First-principles data

As on Si's site next to interstitial F in diamond cubic Si in Fd-3m (charge +1, spin 1/2, about Cs symmetry, nucleus: Si with 3 Si at 2.34 to 2.35 Å and 1 As at 2.39 Å, 3.44 Å from the atom with the most spin) was studied in HSE06 (remark: this charge is never the stable one; probably depends on the cell's size; the isotropic part lacks core polarization), where its isotropic HFCC of ²⁹Si equals -22.4 MHz and its anisotropic ²⁹Si hyperfine constant b (A∥ = a + 2b) equals 0.26 MHz.
Within r2SCAN on HSE06 geometries, Ge$_{\mathrm{Si}}$-V$_{\mathrm{C}}$ in 4H-silicon carbide (4H polytype, charge +1, spin 1/2, on the hexagonal site of Si and the quasi-cubic site of C, about Cs symmetry, nucleus: Si with 3 C at 1.84 to 1.89 Å, 3.27 Å from the atom with the most spin) (remark: the isotropic part lacks core polarization) is found to have an isotropic HFCC of ²⁹Si of -105 MHz and an anisotropic ²⁹Si hyperfine constant b (A∥ = a + 2b) of -13.8 MHz.